Calculated properties

Y4Ti4Si3Ge (space group I4mm); hybrid DFT (HSE06); calculated electronic band gap 0.00 eV
ZrTi2AlB (space group P4/mmm); DFT (r2SCAN) (remark: without LO-TO splitting); highest phonon wavenumber at q = 0 (without LO–TO splitting) 676 cm^-1
ZrAuGa (space group C2/m); SevenNet-0 (machine-learned potential); G_Hill 20.38 GPa; Young's modulus (Voigt–Reuss–Hill average) 58.06 GPa; Hill-averaged Poisson ratio 0.425; aggregate compressional wave velocity V_P 3.822 km s⁻¹; v_t (polycrystal) 1.383 km s⁻¹; Debye temperature derived from elastic moduli 176.5 K
HfCoP (space group P-6m2); DFT (r2SCAN); second-order elastic constant C13 139.2 GPa; second-order elastic constant C33 223.8 GPa; second-order elastic constant C44 98.80 GPa; Hill-averaged Poisson ratio 0.320; aggregate compressional wave velocity V_P 5.441 km s⁻¹; v_t (polycrystal) 2.797 km s⁻¹
TaZn2Al (space group P4/mmm); HISS+SOC; lowest zone-center optical phonon frequency (negative if imaginary) 156.8 cm^-1
tetragonal LiLu2AuO2Te2 (space group P-4m2); MACE-MPA-0 (machine-learned potential); bulk modulus 60 GPa
monoclinic Be2Si2AsP3 (space group C2); DFT (PBEsol) (remark: doubtful); low-frequency dielectric constant 11.1
tetragonal SnMoO4 (space group I4_1md); DFT (r2SCAN) (remark: not the ground state); lattice constant a 6.639 Å; lattice parameter c 6.411 Å; crystallographic density D_x 6.550 g/cm^3; mean NN distance 2.023 Å; average distance d_avg from Sn to the 6 nearest atoms 2.063 Å
L12 MnNi3; rSCAN; DOS within ~0.2 eV of E_F 0.498 states/eV per atom; average v_F 4.587 10⁵ m/s; DOS spin polarization near E_F -27.80 %; highest spin magnetic moment among all atomic sites 3.611 μ_B [experiment: ordered moment = 3.2 μB (for Mn, ordered alloy)]
tetragonal Zr4Ag (space group I4/mmm); DFT (PBEsol); c-axis resistivity–mean free path product 22.25 10⁻¹⁶ Ω m²
orthorhombic Ba2Sr2SSe3 (space group Pmmm); WC (remark: doubtful); electron band mass 0.39 m0
tetragonal Sc3ZnAlIn (space group I4/mmm); BEEF-vdW; DOS within ~0.4 eV of E_F 0.669 states/eV per atom; highest Gamma-point phonon wavenumber of the calculated cell 277.8 cm^-1
Ga4AsP3 (space group P-43m); hybrid DFT (HSE06) (remark: doubtful: it includes the strain energy of another functional's geometry); excess enthalpy over a mechanical mixture of F-43m GaP and F-43m GaAs 6.025 meV/atom
Sr3CaPt4Ga2 (space group C2); MACE-MPA-0 (machine-learned potential); bulk modulus 64 GPa
tetragonal Ta2NbPt (space group P4/mmm); LDA (VWN)+SOC; DOS within ~0.2 eV of E_F 0.906 states/eV per atom; average v_F 3.320 10⁵ m/s
monoclinic Sr5CaAg4Zn2 (space group C2/m); DFT (LDA); atomic volume 25.8 Å^3/atom
orthorhombic W2InGaO8 (space group Imm2), at 6 GPa; DFT (PBEsol) (remark: without LO-TO splitting); highest phonon wavenumber at q = 0 (without LO–TO splitting) 792 cm^-1
tetragonal Zr6WPt (space group I4/mmm); DFT (r2SCAN); atomic volume 20.7 Å^3/atom
MgIn2Te4 (space group P-42m); MS2; directional harmonic mean hole mass ⟨1/m_h*⟩⁻¹ 0.353 m0
Ti3RuCN (space group Imm2); MACE-MPA-0 (machine-learned potential) (remark: without LO-TO splitting); highest phonon wavenumber at q = 0 (without LO–TO splitting) 527 cm^-1
monoclinic In5N2PAs2 (space group Cm); PET-OMat-S (machine-learned potential); lowest zone-center optical phonon frequency (negative if imaginary) 41.39 cm^-1
monoclinic Zn4Se3Te (space group Cm); DFT (r2SCAN); directional harmonic mean hole mass ⟨1/m_h*⟩⁻¹ 0.316 m0; highest Gamma-point phonon wavenumber of the calculated cell 212.1 cm^-1
monoclinic HgTeSeS (space group C2/m); rVV10; formation energy -0.09 eV atom⁻¹
Mg6CdZn (space group I4/mmm); PET-OMat-S (machine-learned potential) (remark: without LO-TO splitting); highest phonon wavenumber at q = 0 (without LO–TO splitting) 227 cm^-1
Nb2RuZn (space group P4/mmm); PBEsol+DMFT; max. long-lived d moment (PM state) 0.107 μ_B; maximum short-time (τ = 0) d-shell moment 1.758 μ_B; quasiparticle mass enhancement 1/Z 1.138
Cd2PbSTe2 (space group P3m1); PET-OMat-S (machine-learned potential); atomic volume 35.8 Å^3/atom
hexagonal YNi2Al3 (space group P6/mmm), on the lattice of YPd2Al3; DFT (r2SCAN) (remark: without LO-TO splitting); highest phonon wavenumber at q = 0 (without LO–TO splitting) 434 cm^-1
Nb2ZnCl6 (space group C2/m), on the lattice of Nb2CdCl6; HSE06+D3(BJ); calculated electronic band gap 0.00 eV
Ti3MoSi2 (space group Fmm2), -1% uniaxial strain along [010]; hybrid DFT (HSE06); calculated electronic band gap 0.00 eV
tetragonal HgInAlTe4 (space group I-4); hybrid DFT (HSE06) (remark: without LO-TO splitting); highest phonon wavenumber at q = 0 (without LO–TO splitting) 317 cm^-1
monoclinic Zn4SSeTe2 (space group Cm), -1.5% uniaxial strain along [010]; Stillinger-Weber (force field); lowest zone-center optical phonon frequency (negative if imaginary) 78.35 cm^-1
tetragonal Tl2ZrBr5I (space group I4mm); hybrid DFT (HSE06); calculated electronic band gap 3.25 eV